When gaseous B2H6 is calculated with PBE0-D3(BJ), the d_min(B-H), central atom to ligand is 1.190 Å, the longest B-H bond length, centre to ligand is 1.314 Å, the intrinsic atomic orbital charge on the central B is -0.27 e, the Bader partial charge on the B centre is 1.82 e and the spacing between the two central atoms is 1.746 Å.